Computed values

Task: estimate the PW91 result for a neutral O interstitial in Si7C (space group Amm2) (32-atom cell).
Answer: electronic density of states near the Fermi level (within about 0.4 eV) 0.090 states/eV per atom

Task: estimate the LAK result for a neutral zirconium-on-niobium antisite defect (Zr_Nb) in ZrNbCN (space group R3m) (28-atom supercell).
Answer: electronic density of states near the Fermi level (within about 0.4 eV) 0.294 states/eV per atom

Task: estimate the r2SCAN result for a germanium substitutional on silicon (Ge_Si) (site 1 of 2) in PtPdSi₂ (space group P2₁/m) (6.25% Ge-doped, at a (010) biaxial strain of -3% (ordered structure's axes)).
Answer: electronic density of states near the Fermi level (within about 0.4 eV) 0.214 states/eV per atom

Task: estimate the PW91 result for a tungsten substitutional on niobium (W_Nb) in HfNbCN (space group P3m1) (W doping level: 11.1%).
Answer: electronic density of states near the Fermi level (within about 0.4 eV) 0.218 states/eV per atom

Q: What does PBE+D3(BJ) give for ZrSeTe (space group P3̄m1)?
A: The electronic density of states near the Fermi level (within about 0.4 eV) is 0.265 states/eV per atom.

Q: What does revTPSS give for CsCl-type RhAl?
A: The electronic density of states near the Fermi level (within about 0.4 eV) is 0.317 states/eV per atom.

Q: What does PBE give for a neutral vacancy on the carbon sublattice (V_C) in Sc₄C₃N (space group Pm3̄m) (32-atom supercell)?
A: The electronic density of states near the Fermi level (within about 0.4 eV) is 0.533 states/eV per atom.

Task: estimate the LDA result for CsNa₂ (space group P6₃/mmc).
Answer: electronic density of states near the Fermi level (within about 0.4 eV) 0.618 states/eV per atom

Q: What does r2SCAN give for WMoN2 (space group P3m1)?
A: The electronic density of states near the Fermi level (within about 0.4 eV) is 0.644 states/eV per atom.

Q: What does r2SCAN give for Ta₂NbC₃ (space group Immm)?
A: The electronic density of states near the Fermi level (within about 0.4 eV) is 0.307 states/eV per atom.

Task: estimate the PBEsol result for a gallium substitutional on silicon (Ga_Si) (next to 6 Ti) in TaTi₂C₂Si (space group P3m1) (Ga doping level: 16.7%).
Answer: electronic density of states near the Fermi level (within about 0.4 eV) 0.344 states/eV per atom

Q: What does r2SCAN give for Ni2AlO4 (space group I41/amd) (remark: not the ground state; doubtful)?
A: The electronic density of states near the Fermi level (within about 0.4 eV) is 0.404 states/eV per atom.

Task: estimate the r2SCAN result for Ta₂V₂CN₃ (space group Fmm2) (remark: doubtful).
Answer: electronic density of states near the Fermi level (within about 0.4 eV) 0.396 states/eV per atom

Task: estimate the LDA result for TiMoAlC (space group P6̄m2).
Answer: electronic density of states near the Fermi level (within about 0.4 eV) 0.477 states/eV per atom

Q: What does PBEsol give for the FeSe(112̄0) surface (space group P6₃/mmc) (slab thickness = 5.6 Å)?
A: The electronic density of states near the Fermi level (within about 0.4 eV) is 1.048 states/eV per atom, the electron spin polarization in an energy window around E_F is -42.12 % and the maximum local spin moment is 1.745 μ_B.

Q: What does PBE give for a neutral interstitial hydrogen atom (Hᵢ) in Hf₂Si (space group I4/mcm) (24-atom supercell)?
A: The electronic density of states near the Fermi level (within about 0.4 eV) is 0.389 states/eV per atom.

Task: estimate the PBE result for Ce substituting for Ca in CaB3C3 (space group R3m) (1 in 4).
Answer: electronic density of states near the Fermi level (within about 0.4 eV) 0.304 states/eV per atom

Q: What does LDA give for a neutral interstitial hydrogen atom (Hᵢ) in Si-II (32-atom supercell) (remark: doubtful: the k-mesh, or the interpolation on it, may be too coarse)?
A: The electronic density of states near the Fermi level (within about 0.4 eV) is 0.385 states/eV per atom.

Q: What does PBEsol give for a neutral vacancy on the copper sublattice (V_Cu) in SnCuPF (space group P4/mmm) (32-atom supercell)?
A: The electronic density of states near the Fermi level (within about 0.4 eV) is 0.170 states/eV per atom.

Q: What does PBE give for Cr substituting for Al in B2 NiAl (space group Pm-3m) (1 in 16)?
A: The electronic density of states near the Fermi level (within about 0.4 eV) is 0.469 states/eV per atom, the electron spin polarization in an energy window around E_F is -3.24 %, the total spin moment per cell is 3.685 μ_B and the maximum local spin moment is 2.820 μ_B.

Q: What does PBEsol give for Cr2MoO9 (space group Cmmm) (remark: doubtful)?
A: The electronic density of states near the Fermi level (within about 0.4 eV) is 0.339 states/eV per atom.

Q: What does rev-vdW-DF2 give for a neutral Mo-on-Al antisite (next to 8 Al, 2 Mo and 2 Ti) in TiMoAl6 (space group C2/m) (24-atom cell)?
A: The electronic density of states near the Fermi level (within about 0.4 eV) is 0.420 states/eV per atom.

Task: estimate the LDA result for ScInGa₂Se₆ (space group P3̄m1).
Answer: electronic density of states near the Fermi level (within about 0.4 eV) 0.343 states/eV per atom

Task: estimate the PBE+D3(BJ) result for a neutral S vacancy (site 2 of 4) in WMo2VS8 (space group Imm2) (24-atom cell).
Answer: electronic density of states near the Fermi level (within about 0.4 eV) 0.226 states/eV per atom, electron spin polarization in an energy window around E_F -4.29 %, total spin moment per cell 1.302 μ_B and maximum local spin moment 0.371 μ_B

Q: What does PBEsol give for TaSi₂ (space group P3₁12)?
A: The electronic density of states near the Fermi level (within about 0.4 eV) is 0.306 states/eV per atom.

Task: estimate the revPBE result for RhCu (space group P-6m2).
Answer: electronic density of states near the Fermi level (within about 0.4 eV) 1.230 states/eV per atom, electron spin polarization in an energy window around E_F -12.94 % and maximum local spin moment 0.269 μ_B

Task: estimate the PBEsol result for a neutral Pt interstitial in PtTe2 (space group P-3m1) (27-atom cell).
Answer: electronic density of states near the Fermi level (within about 0.4 eV) 0.438 states/eV per atom

Task: estimate the PBEsol result for a neutral N vacancy in rock-salt ScN (space group Fm-3m) (32-atom cell).
Answer: electronic density of states near the Fermi level (within about 0.4 eV) 0.147 states/eV per atom

Task: estimate the PBE result for a neutral interstitial hydrogen atom (Hᵢ) in YTiGe (space group P4/nmm) (24-atom supercell).
Answer: electronic density of states near the Fermi level (within about 0.4 eV) 0.980 states/eV per atom

Q: What does PW91 give for a neutral vacancy on the nickel sublattice (V_Ni) in Be₄NiSi (space group F4̄3m) (24-atom supercell)?
A: The electronic density of states near the Fermi level (within about 0.4 eV) is 0.224 states/eV per atom.

Task: estimate the r2SCAN result for L12 PtAu3 (space group Pm-3m).
Answer: electronic density of states near the Fermi level (within about 0.4 eV) 0.410 states/eV per atom and alloy formation energy referenced to the Fm3̄m phases of platinum and gold 30.37 meV atom⁻¹

Q: What does PBEsol give for S substituting for N (site 6 of 8) in W2NbCrN4 (space group P3m1) (4.17% S)?
A: The electronic density of states near the Fermi level (within about 0.4 eV) is 0.450 states/eV per atom.